compound & symmetry & functional & atomic volume [Å3/atom] \\
\hline
rhombohedral Cs$_{3}$SbSe$_{4}$ & R3c & r²SCAN+rVV10 & 40 \\